DFT results

NSbSr$_{4}$Te in Cmcm, n-type carriers by r²SCAN with spin–orbit coupling (remark: The undoped crystal's own electrons and holes change the coefficient by 10 μV/K or more up to 10¹⁸ per cm³ at 900 K, and the second set's often at heavier doping and lower temperature too. Those values hang on the gap, and on giving electrons and holes the same relaxation time. r2SCAN usually makes a gap too narrow. HSE06 gives these bands a gap of 1.09 eV) => Seebeck coefficient (1e+18 cm⁻³ doping, 600 K) -455 μV/K, Seebeck coefficient (1e+19 cm⁻³ doping, 600 K) -263 μV/K, Seebeck coefficient (1e+20 cm⁻³ doping, 600 K) -102 μV/K
Ga$_{3}$Ta in I4/mmm by r2SCAN => TCR at 300 K 0.36 % per K, specific electrical resistance at 77 K 4.4 μΩ cm, resistivity of a 8 nm nanowire along the most favorable of the three axes at 300 K 70 μΩ cm, current-weighted carrier mean free path ℓ (300 K) 21 nm, Drude momentum relaxation time at 300 K 29 fs, electronic thermal conductivity κ$_{e}$ at 300 K estimated using the Wiedemann-Franz law 26 W/mK
ClOSm in P4/nmm, hole transport by r²SCAN with spin–orbit coupling => Seebeck coefficient (1e+18 cm⁻³ doping, 300 K) 688 μV/K, Seebeck coefficient (1e+19 cm⁻³ doping, 300 K) 492 μV/K, Seebeck coefficient (1e+20 cm⁻³ doping, 300 K) 310 μV/K, Seebeck coefficient (1e+21 cm⁻³ doping, 300 K) 163 μV/K
CaNiO$_{8}$Pd$_{3}$ in R$\bar{3}$m by r²SCAN+U => constant-volume specific heat capacity at 298 K 0.437 kJ/(kg K)